Simulation summary

formula	space group	case	method	median free path ℓ of the phonons that carry heat [nm]	median heat-carrier speed [km s⁻¹]	thermal-conductivity-weighted median phonon lifetime [ps]
Ba3S5Si	No. 62	300 K	r²SCAN+rVV10	32	2.2	14
Co2PtS4	No. 227	300 K	r2SCAN	86	2.4	29